DFT results

Q: What does r²SCAN+rVV10 with HSE06 band edges give for Ca on the Ge site in alpha-GeSe (under the most favourable growth conditions for the dopant, Δμ_Ca = -4.2 eV and Δμ_Ge = 0 eV relative to the elemental phases) (remark: not checked against measurements)?
A: The formation energy with Fermi level at valence band top (charge 0) is 0.62 eV and the formation energy with Fermi level in mid gap is 0.62 eV.